Simulation summary

monoclinic Ca$_3$Sc$_2$HfAs$_6$ [C2/m, #12], neutral vacant arsenic site (site 2 of 2), 36-atom cell, chemical potentials of the pure elements / PBEsol / formation energy E$_f$ 1.26 eV
orthorhombic FeSb$_2$ (010) [Pnnm, #58], 6.4 Å thin film / MACE-MPA-0 (machine-learned potential) / surface energy γ 0.85 J m-2
Pd5Ni4 [Immm], (001) surface, 10.8 Å film / r2SCAN / work function 4.81 eV
ScInGa2N4 [R-3m], neutral Ga-on-In antisite, 32-atom cell / r2SCAN / calculated largest energy gap near the Fermi level 1.887 eV / calculated ε(lowest unoccupied) − ε(highest occupied) 1.887 eV
stannite Cu$_2$CdSnSe$_4$ [I$\bar{4}$2m, #121] / HISS (remark: doubtful) / calculated largest energy gap near the Fermi level 1.001 eV; vs experimental value: band gap 0.9 eV
BaO [P63/mmc], (10-10) surface, 15.6 Å film / HSEsol / ionization potential 3.56 eV; vs experimental value: BaO (Fm-3m): ionisation energy 5 eV (photoemission threshold)
hexagonal YbFe$_2$ (10$\bar{1}$0) [P6$_3$/mmc, #194], 4.3 Å thin film / optPBE-vdW (remark: 4f levels left out) / calculated bandgap 0.00 eV
YPt6B2 [P6/mmm], neutral Y vacancy, 54-atom cell, from the pure elements / LDA (remark: doubtful: it includes the strain energy of another functional's geometry) / formation energy E$_f$ 5.99 eV
trigonal SnGe$_{14}$Si [P3m1, #156] / PET-OMAD-S (machine-learned potential) / bulk elastic modulus 60 GPa
Sr3MgN [R-3m], F substituting for N, 1 in 7 / r2SCAN / substitution energy -5.31 eV
hexagonal ScInS$_2$ [P6$_3$/mmc, #194] / HSE06 / calculated lowest direct band-gap energy E$_{dir}$ 2.242 eV / direction-averaged hole mass m$_h$ (harmonic mean) 0.292 m0
orthorhombic Y$_2$Co$_2$Ga [Cmmm, #65] / r2SCAN (remark: doubtful; without LO-TO splitting) / highest phonon wavenumber at q = 0 (without LO–TO splitting) 297 cm^-1